First-principles data

According to GGA-PBEsol, randomly placed interstitial O atoms in TiSi2 (space group Cmcm) (6.1 per 100 lattice sites, begun on the site that a later DFT search found) has an atomic RMSD from ideal lattice sites of 0.13 Å, a largest principal strain against the perfect crystal at equal volume, in any cell, uncertain by up to 2 points of 0.8 %, a mean number of silicon neighbours around an interstitial of 2 and a mean number of titanium neighbours around an interstitial of 2. According to GGA-PBEsol, tantalum atoms randomly occupying tungsten lattice sites in cubic W (space group Im-3m) (N_defects/N_sites = 12.0/100) has an atomic RMSD from ideal lattice sites of 0.02 Å and a largest principal strain against the perfect crystal at equal volume, in any cell, uncertain by up to 2 points of 0.1 %. At the GGA-PBEsol level, site-exchange disorder in cubic Ni3Al intermetallic (space group Pm-3m) (LRO parameter η = 0.49 (η = 1 perfectly ordered, η = 0 random), spins initialized parallel) shows an atomic RMSD from ideal lattice sites of 0.10 Å and a largest principal strain against the perfect crystal at equal volume, in any cell, uncertain by up to 2 points of 1.5 %. According to GGA-PBEsol, hafnium atoms randomly occupying scandium lattice sites in cubic Al3Sc intermetallic (space group Pm-3m) (2.9 defects per 100 lattice sites, i.e. 12% of the Sc sublattice) has an atomic RMSD from ideal lattice sites of 0.00 Å and a largest principal strain against the perfect crystal at equal volume, in any cell, uncertain by up to 2 points of 0.1 %. At the GGA-PBEsol level, site-exchange disorder in orthorhombic Al2Ti intermetallic (space group Cmmm) (LRO parameter η = 0.74 (η = 1 perfectly ordered, η = 0 random), spins initialized parallel) (remark: relaxed without spin) shows an atomic RMSD from ideal lattice sites of 0.08 Å and a largest principal strain against the perfect crystal at equal volume, in any cell, uncertain by up to 2 points of 0.9 %. At the GGA-PBEsol level, antimony atoms randomly occupying silicon lattice sites in cubic cobalt silicide CoSi2 (space group Fm-3m) (2.9 defects per 100 lattice sites, i.e. 4% of the Si sublattice) shows an atomic RMSD from ideal lattice sites of 0.06 Å and a largest principal strain against the perfect crystal at equal volume, in any cell, uncertain by up to 2 points of 0.4 %. At the GGA-PBEsol level, copper atoms randomly occupying tantalum lattice sites in cubic Ta (space group Im-3m) (N_defects/N_sites = 6.0/100) shows an atomic RMSD from ideal lattice sites of 0.05 Å and a largest principal strain against the perfect crystal at equal volume, in any cell, uncertain by up to 2 points of 0.4 %.